{"formula": "hafnium niobium germanide (Hf2NbGe6)", "sg": "C222, #21", "xc": "DFT (r2SCAN)", "states at the Fermi level per eV per atom of its element (Hf 5d)": 0.46, "states at the Fermi level per eV per atom of its element (Nb 4d)": 0.58, "states at the Fermi level per eV per atom of its element (Ge 4s)": 0.019, "states at the Fermi level per eV per atom of its element (Ge 4p)": 0.13}
{"formula": "YCo2Cu", "sg": "R3m", "xc": "DFT (r2SCAN)", "states at the Fermi level per eV per atom of its element (Y 4d)": 0.51, "states at the Fermi level per eV per atom of its element (Co 3d)": 0.42, "states at the Fermi level per eV per atom of its element (Cu 3d)": 0.10}
{"formula": "rhodium silicide (RhSi64)", "sg": "P-43m, #215", "xc": "DFT (r2SCAN)", "states at the Fermi level per eV per atom of its element (Rh 4d)": 2.16, "states at the Fermi level per eV per atom of its element (Si 3p)": 0.072}
{"formula": "ScFeOs intermetallic", "sg": "Imma, #74", "xc": "DFT (r2SCAN)", "states at the Fermi level per eV per atom of its element (Sc 3d)": 0.33, "states at the Fermi level per eV per atom of its element (Fe 3d)": 0.47, "states at the Fermi level per eV per atom of its element (Os 5d)": 0.35}
{"formula": "Ag2Al3 intermetallic", "sg": "P1, #1", "xc": "DFT (r2SCAN)", "states at the Fermi level per eV per atom of its element (Ag 4d)": 0.067, "states at the Fermi level per eV per atom of its element (Al 3p)": 0.27}
{"formula": "Zr5MnZn4 intermetallic", "sg": "P4/mmm, #123", "xc": "DFT (r2SCAN)", "states at the Fermi level per eV per atom of its element (Zr 4d)": 0.60, "states at the Fermi level per eV per atom of its element (Mn 3d)": 0.88, "states at the Fermi level per eV per atom of its element (Zn 3d)": 0.007}
{"formula": "π-Cr3Ni2N", "xc": "DFT (r2SCAN)", "states at the Fermi level per eV per atom of its element (Cr 3d)": 0.64, "states at the Fermi level per eV per atom of its element (Ni 3d)": 0.80, "states at the Fermi level per eV per atom of its element (N 2p)": 0.095}
{"formula": "Ta4Ir5Al intermetallic", "sg": "Pmmm, #47", "xc": "DFT (r2SCAN)", "states at the Fermi level per eV per atom of its element (Ta 5d)": 0.89, "states at the Fermi level per eV per atom of its element (Ir 5d)": 0.37, "states at the Fermi level per eV per atom of its element (Al 3p)": 0.19}
{"formula": "SrIrAl5 intermetallic", "sg": "P4/mmm, #123", "xc": "DFT (r2SCAN)", "states at the Fermi level per eV per atom of its element (Sr 4d)": 0.37, "states at the Fermi level per eV per atom of its element (Ir 5d)": 0.24, "states at the Fermi level per eV per atom of its element (Al 3p)": 0.22}
{"formula": "Ag7Au2Al2", "sg": "C2/m", "xc": "DFT (r2SCAN)", "states at the Fermi level per eV per atom of its element (Ag 4d)": 0.040, "states at the Fermi level per eV per atom of its element (Au 5d)": 0.088, "states at the Fermi level per eV per atom of its element (Al 3p)": 0.43}
{"formula": "C6ON2S4F", "sg": "Cmc2_1, #36", "xc": "r2SCAN+rVV10", "states at the Fermi level per eV per atom of its element (C 2p)": 0.14, "states at the Fermi level per eV per atom of its element (O 2p)": 0.22, "states at the Fermi level per eV per atom of its element (N 2p)": 0.40, "states at the Fermi level per eV per atom of its element (S 3p)": 0.29, "states at the Fermi level per eV per atom of its element (F 2p)": 0.011}
{"formula": "lanthanum yttrium sulfide (La4Y3S8)", "sg": "C2/m, #12", "xc": "r2SCAN+rVV10", "states at the Fermi level per eV per atom of its element (La 5d)": 0.64, "states at the Fermi level per eV per atom of its element (La 4f)": 0.13, "states at the Fermi level per eV per atom of its element (Y 4d)": 0.62, "states at the Fermi level per eV per atom of its element (S 3p)": 0.063}